First-principles data

Compound	Symmetry	System	Method	Result
WSe₂	-	nanosheet, biaxial in-plane strain ε = +2%	SevenNet-l3i5 (machine-learned potential)	strain energy 10.86 meV per atom; average in-plane stress (tensile positive) 2.621 N/m
WTiO₅	No. 38	(001) biaxial strain, ε = +1.2%	PET-OMAD-S (machine-learned potential)	strain energy 5.880 meV per atom; average of the two in-plane principal stresses (tension taken as positive) 5.902 GPa
Be₂CaAs₂	No. 164	[0001] axis strained uniaxially by +1%	DFT-PBEsol	strain energy 0.685 meV per atom; uniaxial stress (+ tensile, − compressive) 1.333 GPa
Zn₃Be₂S₃Se₂	No. 160	(0001) biaxial strain, ε = -2.25%	AM05	strain energy 9.407 meV per atom; average of the two in-plane principal stresses (tension taken as positive) -3.863 GPa
Zr₃SiO₈	No. 215	[110] axis strained uniaxially by +3.6%	PET-OMat-S+D3(BJ) (machine-learned potential)	strain energy 9.642 meV per atom; uniaxial stress (+ tensile, − compressive) 7.951 GPa
ZnAg₂O₂	No. 14	(100) biaxial strain, ε = +2%	DFT-PBE	strain energy 3.827 meV per atom; average of the two in-plane principal stresses (tension taken as positive) 2.072 GPa
Cd₂Mg₂I₅Cl₃	-	nanosheet, biaxial in-plane strain ε = +2%	DFT-PBEsol	strain energy 3.761 meV per atom; average in-plane stress (tensile positive) 0.725 N/m
TiZrBa₂O₆	No. 123	ε_biax = +2% in the (001) plane, all other strains zero	DFT-PBE	strain energy 12.18 meV per atom; average of the two in-plane principal stresses (tension taken as positive) 6.721 GPa
AlN	-	nanosheet, biaxial in-plane strain ε = -0.8%	DFT-PBE	strain energy 4.023 meV per atom; average in-plane stress (tensile positive) -1.749 N/m
rutile GeO₂	-	[001] axis strained uniaxially by +1.5%	DFT-PBEsol	strain energy 2.553 meV per atom; uniaxial stress (+ tensile, − compressive) 5.867 GPa
ordered In₀.₅Ga₁.₅O₃	No. 8	(100) biaxial strain, ε = +2.4%	CHGNet 0.3.0 (machine-learned potential)	strain energy 5.882 meV per atom; average of the two in-plane principal stresses (tension taken as positive) 3.266 GPa
CuInP2Se6	P-31c	-0.75% biaxial strain in the (0001) plane	SevenNet-0+D3(BJ) (machine-learned potential)	strain energy 0.588 meV per atom; average of the two in-plane principal stresses (tension taken as positive) -0.568 GPa